First-principles data

Within r2SCAN, CGSe (P-4m2) is found to have an elastic constant C33 of 97.91 GPa, an elastic constant C44 of 43.72 GPa, a Poisson's ratio (Hill average) of 0.302, a longitudinal speed of sound in a polycrystal of 4.524 km/s, a transverse speed of sound in a polycrystal of 2.409 km/s and an elastic Debye temperature of 286.8 K. Experimentally, CuGaSe2 (chalcopyrite, I-42d) has a Debye temperature of 275 K. SrMgScPt2 (I-4m2) was studied in HSE06, where its elastic constant C33 equals 133.7 GPa, its elastic constant C44 equals 24.88 GPa, its Poisson's ratio (Hill average) equals 0.338, its longitudinal speed of sound in a polycrystal equals 3.807 km/s, its transverse speed of sound in a polycrystal equals 1.885 km/s and its elastic Debye temperature equals 223.0 K. Nb3SnS8 (niobium tin sulfide) (P-3m1) was studied in rVV10, where its elastic constant C33 equals 46.08 GPa, its elastic constant C44 equals 12.79 GPa, its highest zone-centre vibration of the computed cell equals 323.5 cm⁻¹ and its Poisson's ratio (Hill average) equals 0.223. Pb2SnSTe2 (P3m1) was studied in PBEsol, where its elastic constant C33 equals 69.52 GPa, its elastic constant C44 equals 46.30 GPa, its Poisson's ratio (Hill average) equals 0.261, its longitudinal speed of sound in a polycrystal equals 3.371 km/s, its transverse speed of sound in a polycrystal equals 1.917 km/s and its elastic Debye temperature equals 204.5 K. Within SOGGA, KLiZnTe2 (I-4m2) is found to have an elastic constant C33 of 40.63 GPa, an elastic constant C44 of 7.65 GPa, a Poisson's ratio (Hill average) of 0.290, a longitudinal speed of sound in a polycrystal of 3.007 km/s, a transverse speed of sound in a polycrystal of 1.635 km/s and an elastic Debye temperature of 180.5 K. Mg2YAs2 (magnesium yttrium arsenide) (P-3m1) was studied in r2SCAN, where its elastic constant C33 equals 117.4 GPa, its elastic constant C44 equals 55.83 GPa, its Poisson's ratio (Hill average) equals 0.248, its longitudinal speed of sound in a polycrystal equals 5.447 km/s, its transverse speed of sound in a polycrystal equals 3.151 km/s and its elastic Debye temperature equals 370.5 K. intermetallic Ti3Cu (P4/mmm) was studied in PBEsol, where its elastic constant C33 equals 169.8 GPa, its elastic constant C44 equals 82.00 GPa, its Poisson's ratio (Hill average) equals 0.313, its longitudinal speed of sound in a polycrystal equals 5.965 km/s, its transverse speed of sound in a polycrystal equals 3.113 km/s and its elastic Debye temperature equals 418.6 K. Within HSE06, SrIrCoSi2 (strontium iridium cobalt silicide) (I-4m2) is found to have an elastic constant C33 of 91.29 GPa, an elastic constant C44 of 89.46 GPa, a Poisson's ratio (Hill average) of 0.167, a longitudinal speed of sound in a polycrystal of 5.134 km/s, a transverse speed of sound in a polycrystal of 3.246 km/s and an elastic Debye temperature of 413.0 K.